r2SCAN run on Ba2Ir4In13 in Cmc21 finished: states at Fermi level with spin-orbit coupling = 0.29 per eV per atom
r2SCAN run on LaTiPt₂Cu in I4̄m2 finished: states at Fermi level with spin-orbit coupling = 0.77 per eV per atom, cohesive energy with spin-orbit coupling = 5.34 eV/atom
r2SCAN run on Y₃Ag₄Sn₄ in Immm finished: states at Fermi level with spin-orbit coupling = 0.21 per eV per atom
r2SCAN run on BaPt₂As₂ in I4/mmm finished: states at Fermi level with spin-orbit coupling = 0.47 per eV per atom
r2SCAN run on LaScSn in P4/nmm finished: states at Fermi level with spin-orbit coupling = 0.61 per eV per atom
r2SCAN run on DyMgSn in I4/mmm finished: states at Fermi level with spin-orbit coupling = 0.33 per eV per atom
r2SCAN run on Y₂Pt₃AuAl₄ in P4̄m2 finished: states at Fermi level with spin-orbit coupling = 0.56 per eV per atom
r2SCAN run on PbAlTeO6 in P-31c finished: states at Fermi level with spin-orbit coupling = 0.24 per eV per atom